Computed values

formula, system, functional, remark, shortest distance from the molecule's H to an inhibitor's Cl [Å], height of the precursor's Ru above the undisturbed layer's top heavy atom [Å], net Bader charge of the adsorbed molecule [e]
"amorphous Si3N4, surface groups: 4.3 NH2/nm² + 4.3 NH/nm²", "tricarbonyl(trimethylenemethane)ruthenium adsorbed on a full inhibitor layer of dichlorodimethylsilane (bound by SiMe2Cl2 + H* → SiC2H6Cl* + HCl; 2.6 per nm²), less one molecule per cell,, 1.16 nm² surface unit cell", r²SCAN+rVV10, one patch of a glass that a learned potential made; the slab has a lower form, 2.69, 1.3, -0.03